Simulation summary

Calculations on Al1 Fe2 Ga1 H12 K2 in C2 with r2SCAN yield a mean distance from Al to its 6 nearest neighbours of 1.791 Å.